Calculated properties

The reaction In* + 3 F* + PEt3(g) → In vacancy + InF3(PEt3)(g) at a top In atom (originally bonded to 6 F) on InF₃(011̄2) facet (1.17 nm² surface cell) was studied in rev-vdW-DF2//r2SCAN+rVV10 (remark: not checked against measurements), where its energy of the overall reaction per atom removed equals 2.56 eV.
Within hybrid DFT (HSE06), Ga at the Si site near the Si₃N₄-on-GaN polar-face interfaces (5.0 Å into the amorphous Si3N4 from interface 2, the N face, (000-1), of GaN against Si3N4, at a site bonded to 4 N) (remark: one site in one model; involves a charge at which the stack's own anions bond to each other; this method missed its lab check) is found to have a thermodynamic charge transition level ε(+1/0) referenced to the GaN valence band maximum of 1.97 eV, a trap level (+1/0) below EC of GaN of 1.24 eV, an Et − Ev (+1/0), a-Si₃N₄ of 1.54 eV and a separation between the amorphous Si₃N₄ conduction-band edge and the +1/0 trap level, EC − Et of 2.90 eV.
Within r2SCAN+rVV10, one triplet O2 molecule in amorphous-phase Ga₂O₃ (energetically preferred site in one glass model, centered 0.79 Å from the nearest atom of the unperturbed network, closest approach O–O at 2.45 Å) (remark: not checked against measurements; a learned potential made the glass; bonds of the glass change; the search can miss sites where the gas takes an electron or reacts) is found to have an incorporation energy relative to the isolated gas species (negative if bound) of 0.57 eV and a zero-point energy correction to the solution energy of 0.05 eV.
The Mg-Be pair (Mg(C)–Be(C)) in diamond (C) (charge +1, spin 1/2, about Cs symmetry, nucleus: C with 3 C at 1.48 to 1.52 Å and 1 Mg at 2.02 Å, with the most spin, mean of 2 alike) was studied in r2SCAN on HSE06 geometries (remark: in a test radical the isotropic part was over 25% off the all-electron value), where its A_iso(¹³C) equals 92.4 MHz and its dipolar part of the ¹³C hyperfine interaction, (A∥ − A_iso)/2 equals 44.7 MHz.
Within PBEsol ΔSCF on r2SCAN+rVV10 geometries, a Cl atom (bonded to 3 Ir of the surface) of the adsorbed product of the step MoCl4* → MoCl3* + Cl* (earlier: MoCl5 dissociates at its bond to Cl) on uncovered (111) face of iridium (θ = 0.98 nm⁻²) (remark: its lab check passed, but had no case like this; the product may have lower forms) is found to have a Cl 2p3/2 core-level binding energy relative to EF (calibrated against one experimental peak) of 198.79 eV.
a single Pd_N substitution 2.1 Å below the (100) surface of TiN was studied in r2SCAN+rVV10 on rescaled rev-vdW-DF2 geometries (remark: the same calculation in rev-vdW-DF2 missed its lab check on pure metals), where its ΔE_sub for Pd replacing N, bulk Pd and gas-phase NH₃ − 3/2 H₂ references equals 6.40 eV and its segregation energy E_seg with respect to the same type of site at a depth of 4.3 Å (negative if this site is favoured) equals -0.13 eV.
An O atom (in C5HF6O2; bonded to C, and to In of the surface; one of 2 alike) of reacted hexafluoroacetylacetone (enol) (split into C5HF6O2 (on In) and H (on O)) on fluorinated bixbyite In₂O₃(111) at a bridging F coverage of 3.4 nm⁻² (θ = 0.56 nm⁻²) was studied in PBEsol ΔSCF on r2SCAN+rVV10 geometries (remark: its lab check passed, but had no case like this; other products may be lower), where its EB(O 1s) (adsorbate-free surface E_vac = 0, calibrated to one experimental line) equals 537.66 eV and its EB(O 1s) − EB(substrate O 1s) equals 2.08 eV.
Within DFT (r2SCAN), the Sc-N pair (Sc(Hf)–N(O)) in ordered Hf₀.₅Zr₀.₅O₂ (space group Pc) (polar orthorhombic phase, Hf and Zr in alternate (001) planes, charge +1, at a 3-fold site of O, C1 symmetry, local vibrational mode: the only one, mainly a stretch of O-N) (remark: its lab check passed, but had no case like this) is found to have a harmonic wavenumber shift Δν for ¹⁵N-for-¹⁴N substitution at the defect's nitrogen atom of -17.1 cm-1 and a ¹⁶O → ¹⁸O isotope shift of the harmonic frequency for an O atom 1.40 Å from the defect N atom of -24.4 cm-1.
An O atom (bonded to 1 In, 1 Ga and 1 Zn; 3.08 Å from the defect) at interstitial H (charge -1; as a hydroxyl; nearest metals Zn at 2.4 Å, Zn at 2.4 Å, Zn at 2.4 Å, Ga at 2.6 Å and In at 2.7 Å) in amorphous oxide with a metal composition of In:Ga:Zn = 1:3:2 was studied in LAK on r2SCAN geometries (remark: such values missed their lab check; a learned potential made the glass; metals trap two of the electrons, and in HSE06 such forms are almost never as stable as charge +1; includes a lasting rearrangement of the glass), where its C_Q(¹⁷O) equals 4.11 MHz.
The band of the symmetric C-H stretch of CH3 bonded to N (one mode per cell) at the reacting site before the step O-Hf(NEtMe)(OH)2* + H2O → O-Hf(OH)3* + HNEtMe (earlier: Hf(NEtMe)4 binds at O-H and loses NEtMe as HNEtMe, then H2O replaces the grafted group's NEtMe with OH, releasing HNEtMe (twice)) on (101)-oriented alpha-cristobalite SiO₂ with 4.9 Q3 Si-OH surface sites per nm² (cell area 1.6 nm²) was studied in DFT (PBEsol), where its mean bond distance of the stretching bonds equals 1.111 Å.
Within hybrid DFT (HSE06), H interstitial in low-density amorphous InGaZnO₄ (5.24 g/cm³) (168-atom supercell, sample 8, EF at the CBM, referenced to ½H₂) (remark: a learned potential made the glass; the activation energy is too high, to judge by measurements) is found to have a formation plus migration energy for long-range diffusion, from the lowest-energy site, charge state +1 of 0.29 eV.
Within HSE06 ΔSCF on r2SCAN+rVV10 geometries, an N atom (bonded to 3 C, and to Zr of the surface) of intact adsorbed NMe3 on hydroxylated (1̄11) face of monoclinic-phase ZrO₂ bearing 4.5 bridging OH groups per square nanometer (θ = 0.75 nm⁻²) (remark: not checked against measurements) is found to have a core-level N 1s binding-energy shift (relative to N bonded to 3 C in gaseous NMe3) of -0.22 eV.
Within CCSD(T)//ωB97X-D3(BJ), the gas-phase dissociative ionization e⁻ + Ni(CO)3(NH3) → Ni(CO)2(NH3)⁺ + CO + 2 e⁻ (remark: not checked against measurements; some of this molecule's thresholds have a large triples correction) is found to have a reaction threshold energy from thermochemistry at 0 K of 8.18 eV.
solid Zr(C12H28N2Si2)2 (C12H28N2Si2 has SMILES C[Si](C)(C)[N-]C1CCCCC1[N-][Si](C)(C)C) (molecular crystal, space group P31, 3 formula units per primitive cell) was studied in r2SCAN+rVV10//rev-vdW-DF2 (remark: the same calculation in rev-vdW-DF2 missed its lab check on differences between like compounds), where its ΔE_sub (static, no vibrations) equals 146.1 kJ/mol and its molar enthalpy of sublimation at T = 298 K, taken as the electronic sublimation energy minus 2RT equals 141.2 kJ/mol.
Within HSE06 on r2SCAN geometries, an O atom (bonded to 2 Ga and 1 Zn; 2.29 Å from the defect) at interstitial H (charge -1; as a hydroxyl; nearest metals Ga at 2.2 Å, Zn at 2.5 Å, Ga at 2.5 Å, Ga at 2.7 Å and Ga at 3.1 Å) in non-crystalline Ga-Zn oxide of metal composition Ga:Zn = 5:1 (remark: such values missed their lab check; a learned potential made the glass; metals trap two of the electrons; includes a lasting rearrangement of the glass) is found to have a C_Q(¹⁷O) of 5.87 MHz.
A B self-interstitial (Bᵢ) in zinc blende BN (charge +3, Td symmetry, atom: the defect's B, with 4 N and 6 B as neighbours) was studied in PBEsol at r2SCAN's lattice, where its Einstein frequency along the stiffest axis (all other atoms fixed) equals 809 cm-1.